compound  symmetry  system  method  result
Zr3Ir2AuZn3  P-62m  193Ir nuclear gamma resonance (NGR) spectrum  DFT (r2SCAN)  Ir isomer shift relative to Ir metal 1.70 mm/s
Ba2Ag2ThSe5  C2/m  -  r2SCAN+rVV10 shifted to the HSE06 gap  refractive index at 589 nm for light polarized along a 2.74; refractive index along c* at a wavelength of 589 nm 2.79; refractive index n along [010] at λ = 589 nm 2.84
Ta4VMo5  P4/mmm  -  DFT (r2SCAN)  resistivity × MFP, worst axis 8.52 ×10⁻¹⁶ Ω m²
C15H12N2O  P-1  -  r2SCAN+rVV10  valence-band separation E_v1 − E_v2 0.06 eV
LaIr2SnSb  P4/nmm  -  DFT (r2SCAN)  La-5d N(E_F) per eV per La atom 0.59; La-4f N(E_F) per eV per La atom 0.085; Ir-5d N(E_F) per eV per Ir atom 0.51; Sn-5s N(E_F) per eV per Sn atom 0.026; Sn-5p N(E_F) per eV per Sn atom 0.25; Sb-5s N(E_F) per eV per Sb atom 0.028
SrCa3Pd8  R3m  -  DFT (r2SCAN)  average net Bader charge per Sr atom 1.32 e; average net Bader charge per Ca atom 1.38 e; average net Bader charge per Pd atom -0.68 e
KNa2AuO2  Pnnm  -  DFT (r2SCAN)  K_0 37 GPa
CaMg14CrO16  Pmmm  -  r2SCAN+U shifted to the HSE06 gap  refractive index n (λ → ∞) 1.73; electronic contribution to the dielectric constant 2.99; index of refraction at 589 nm 1.76; double refraction at long wavelengths 0.069; birefringence at 589 nm 0.123; optical absorption edge at 1 μm⁻¹ (direct transitions only) 3.04 eV